Compound & Space group & Case & Method & Result \\
\hline
TiWSiGe$_3$ & C2, No. 5 & - & optB86b-vdW & DOS within ~0.2 eV of E$_F$ 0.386 states/eV per atom \\
(010)-oriented Rh$_3$Zr$_2$Hf surface & Immm, No. 71 & 8.7 Å film & HSE06 hybrid DFT & DOS within ~0.2 eV of E$_F$ 0.630 states/eV per atom \\
(001)-oriented ZnAu$_8$Hf$_2$ surface & Immm, No. 71 & 6.3 Å film & mBEEF & DOS within ~0.2 eV of E$_F$ 0.279 states/eV per atom \\
(100)-oriented ZnHfMg surface & P4/nmm, No. 129 & 4.8 Å film & r2SCAN+SOC & DOS within ~0.2 eV of E$_F$ 0.290 states/eV per atom \\
(0001)-oriented Ru$_3$Cr surface & P6$_3$/mmc, No. 194 & 6.3 Å film & LDA+SOC & DOS within ~0.2 eV of E$_F$ 1.187 states/eV per atom; maximum local spin moment 0.731 Bohr magnetons; magnitude of the largest atomic orbital magnetic moment 0.013 Bohr magnetons \\
(110)-oriented HfScN$_2$ surface & P4/mmm, No. 123 & 11.2 Å film & DFT-LDA & DOS within ~0.2 eV of E$_F$ 0.271 states/eV per atom \\
PtAg & Pmmn & - & DFT (PBEsol) & DOS within ~0.2 eV of E$_F$ 0.467 states/eV per atom; mean carrier speed at the Fermi energy 6.969 10⁵ m/s \\
(010)-oriented InTi$_2$Hf$_3$ surface & Cmmm, No. 65 & 6.6 Å film & r2SCAN meta-GGA & DOS within ~0.2 eV of E$_F$ 1.977 states/eV per atom \\